{"formula": "As2Ge2Li4Sr3", "sg": "Immm, no. 71", "xc": "r2SCAN+rVV10", "magnetic moment [Bohr magnetons per atom]": 0.00}
{"formula": "CaPd3P", "sg": "Pm-3m", "case": "wavelength: 800, thickness: 10", "xc": "PBEsol", "smallest eigenvalue of the plasma frequency tensor [eV]": 3.42, "intermediate principal plasma energy normalized to the largest": 1, "reflectivity R(λ = 800 nm) [%]": 37, "localised surface plasmon Q factor (−ε_1/ε_2) for 800 nm light": 0.00, "lightness L*": 66, "a* (redness/greenness)": -1}
{"formula": "TlInS2-II", "sg": "R-3m", "xc": "r2SCAN+rVV10", "wavenumber of the softest optical phonon [1/cm]": 46, "highest zone-centre phonon wavenumber with the longitudinal-optical (LO) correction [1/cm]": 289}
{"formula": "antiperovskite InNNi3", "xc": "r2SCAN, Reuss's bound at 300 K", "Reuss bulk modulus K_R at 300 K (r2SCAN) [GPa]": 191}
{"formula": "cubic zinc selenide", "xc": "HSE06", "calculated band gap E_g [eV]": 2.48, "lab value": "band gap 2.8 eV (0 K)"}
{"formula": "BaCa2Sn2Sr", "sg": "P4mm, no. 99", "xc": "r2SCAN+rVV10", "mean atomic volume [A^3/atom]": 37.0}
{"formula": "Tl4NbMoS4", "sg": "Pm", "case": "wavelength: 633, thickness: 10", "xc": "r2SCAN, for the best-conducting or the mean polarisation", "lowest plasmon energy for the electric field along the most conductive direction or averaged over directions [eV]": 8.91}
{"formula": "HfRe", "sg": "Pm-3m", "xc": "r²SCAN", "calculated density [g/cm^3]": 17.45, "decomposition energy (negative if stable) [meV atom⁻¹]": 20, "atomisation energy per atom [eV per atom]": 7.29, "total DOS at the Fermi energy [per eV per atom]": 0.66}
{"formula": "AsO6Sb3", "sg": "R-3m, no. 166", "xc": "an optimally tuned hybrid with spin-orbit coupling", "calculated band gap E_g [eV]": 5.06}
{"formula": "ilmenite silver antimonate", "sg": "R-3, no. 148", "xc": "r2SCAN+rVV10 with independent particles and HSE06's gap, where absorption reaches 1 per μm", "remark": "0.59 eV above the gap", "photon energy at which the absorption coefficient reaches 1 μm⁻¹ [eV]": 2.38}
{"formula": "CoSiZr", "sg": "Pnma, no. 62", "xc": "r²SCAN", "mean atomic volume [A^3/atom]": 14.8}
{"formula": "thorium nitride chloride (ThNCl)", "sg": "P4/nmm, no. 129", "xc": "r2SCAN+D4", "calculated density [g/cm^3]": 8.06, "decomposition energy (negative if stable) [meV atom⁻¹]": -323}
{"formula": "ClK2N3", "sg": "R-3m, no. 166", "xc": "HSE06", "calculated band gap E_g [eV]": 5.53}
{"formula": "Si2Zr3", "sg": "P4/mbm, no. 127", "case": "wavelength: 633, thickness: 10", "xc": "PBEsol, from the optical spectrum", "conduction-electron plasma energy [eV]": 3.73}
{"formula": "HI5Zr4", "sg": "C2/m, no. 12", "xc": "optB86b-vdW", "E_f [eV per atom]": -0.66}
{"formula": "lithium tetrachloroiodate (LiICl4)", "sg": "P-1, no. 2", "xc": "r2SCAN+D4", "E_f [eV per atom]": -0.92}
{"formula": "Cl2F4N2O4", "sg": "P1, no. 1", "xc": "PBE+D3", "calculated density [g/cm^3]": 1.85}
{"formula": "zinc phosphorus triselenide (Zn2P2Se6)", "sg": "R-3, no. 148", "xc": "r2SCAN+rVV10", "calculated density [g/cm^3]": 4.86, "decomposition energy (negative if stable) [meV atom⁻¹]": -14, "atomisation energy per atom [eV per atom]": 3.05}
{"formula": "Li2LaAsI2", "sg": "I4/mmm", "xc": "r2SCAN+rVV10", "calculated band gap E_g [eV]": 0.51}
{"formula": "Br2CaINa", "sg": "C2/m, no. 12", "xc": "r2SCAN+rVV10", "mean effective mass m* of the heavier charge carrier [mₑ]": 15.91, "heavier-to-lighter carrier mean effective mass ratio": 19.94}
{"formula": "Al3MgRh4", "sg": "I4/mmm, no. 139", "xc": "r²SCAN", "room-temperature resistivity [uOhm cm]": 2.8}
{"formula": "Ca2MgP2", "sg": "Cmc21, no. 36", "xc": "r²SCAN", "calculated density [g/cm^3]": 2.34, "decomposition energy (negative if stable) [meV atom⁻¹]": -9, "atomisation energy per atom [eV per atom]": 3.78}
{"formula": "cesium tantalate (CsTaO3)", "sg": "P4mm, no. 99", "xc": "HSE06", "magnetic moment [Bohr magnetons per atom]": 0.00}
{"formula": "HfO4Sn", "sg": "P2/c, no. 13", "xc": "HSE06", "E_f [eV per atom]": -2.63}